DFT results

When Fe10O11 (C2) is calculated with r2SCAN+U+rVV10, the volume per atom is 11 Å^3/atom. When Hf2GeTeS4 (P3m1) is calculated with HSE06 hybrid DFT, the volume per atom is 28 Å^3/atom. When Sc16Ni4CsGe4Te16 (P-6m2) is calculated with r2SCAN+rVV10, the volume per atom is 28 Å^3/atom. When WV2Ti (Fm-3m) is calculated with r2SCAN meta-GGA, the volume per atom is 15 Å^3/atom.